Calculated properties

Compound  System  Method  Remark  Harmonic freq. (intensity-weighted avg.) [cm^-1]
hydroxylated α-cristobalite SiO₂(101) (single silanols, 4.9 OH/nm²)  band of the C-H stretch of CH3 bonded to N (2 modes per cell) at the reacting site after the step O-HfCl3* + Me2NNH2 → O-HfCl2(NHNMe2)* + HCl (earlier: HfCl4 binds at O-H and loses Cl as HCl), supercell cross-section 1.6 nm²  rev-vdW-DF2  such values missed their lab check in r2SCAN+rVV10; the product may have lower forms  3013